DFT results

- bare buckled-dimer Si(100)-p(2×2) surface, band of the Si-Cl stretch of Cl bonded to Si (mixed with the motion of the slab's own bonds; one mode per cell) at the reacting site after the step HfCl4 → HfCl3* + Cl*, 1.2 nm² supercell: rev-vdW-DF2 (remark: not checked against measurements; the product may have lower forms) IR band intensity per simulation cell (electric field along the surface normal) 15 km/mol
- α-cristobalite SiO2(101) with 4.9 single silanols per nm², band of the O-H stretch of OH bonded to Si (2 modes per cell) at the reacting site before the step O-H* + GaMe3 → O-GaMe2* + CH4, 1.6 nm² cell: r2SCAN+rVV10 (remark: not checked against measurements) IR band intensity per simulation cell (electric field along the surface normal) 8.9 km/mol
- hydroxylated monoclinic HfO2(-111) slab carrying 2.3 bridging and 2.3 terminal OH groups per square nanometer, band of the torsion of OH bonded to Hf (one mode per cell) at the reacting site before the step O-H* + HfBr4 → O-HfBr3* + HBr, 1.3 nm² supercell: r2SCAN+rVV10 (remark: not checked against measurements) IR band intensity per simulation cell (electric field along the surface normal) 52 km/mol
- otherwise H-terminated 4H-SiC(11-20), band of the Si-H stretch of SiH bonded to three C (the higher in wavenumber of 2 such; 2 modes per cell) at the reacting site before the step SiH4(g) → SiH3* + H* (at two bonded surface atoms (bare Si and bare C)), 1.1 nm² supercell: PBEsol (remark: not checked against measurements; rough, from few k-points) infrared band strength per cell, summed over the two in-plane axes 140 km/mol
- hydroxylated alpha-Al2O3 (0001) carrying 15.3 × 10¹⁴ bridging OH/cm², band of the bend of OH bonded to two Al and Hf (the lower in wavenumber of 2 such; 2 modes per cell) at the reacting site before the step O-HfCl3* + H2O → O-HfCl2(OH)* + HCl (earlier: HfCl4 binds at O-H and loses Cl as HCl), 1.4 nm² supercell: r2SCAN+rVV10 (remark: not checked against measurements; less sure, as it couples to atoms that were held) IR band intensity per simulation cell (electric field along the surface normal) 8.5 km/mol
- otherwise H-covered Ge(001)-2×1, band of the symmetric Si-H stretch of SiH3 bonded to Ge (2 modes per cell) at the reacting site after the step Si2H6(g) → SiH3* + SiH3* (at the two atoms of one dimer (bare Ge and bare Ge)), 2.6 nm² cell: r2SCAN+rVV10 (remark: not checked against measurements; this method's intensities are noisy on Si and Ge, and weak ones by twofold or more; the product may have lower forms) IR band intensity per simulation cell (electric field along the surface normal) 40 km/mol
- (0001)-oriented β-Si3N4 with 6.0 NH2 and 6.0 NH surface species per nm², band of the symmetric N-H stretch of NH2 bonded to Si (one mode per cell) at the reacting site before the step N-MoF5* + N2H4 → N-MoF4(NHNH2)* + HF (earlier: MoF6 binds at N-H and loses F as HF; one surface proton had also moved), 1.5 nm² supercell: PBEsol (remark: not checked against measurements) IR band intensity per simulation cell (electric field along the surface normal) 3.3 km/mol